Calculated properties

With DFT (LDA), we obtain for tetragonal Zn₄Se₂STe (I4̄2m, No. 121) (remark: doubtful: it includes the strain energy of another functional's geometry) a mixing energy relative to Zn₄Se₃Te and Zn₄S₃Te in the I4̄2m structure of -3.111 meV atom⁻¹.

Calculations on trigonal Hg₂Mg₄SeTe₅ (P3m1, No. 156) (-1.6% uniaxial strain along [11-20]) with PET-OMat-S (machine-learned potential) (remark: without LO-TO splitting) yield a maximum zone-center phonon frequency (no LO-TO splitting) of 286 cm-1.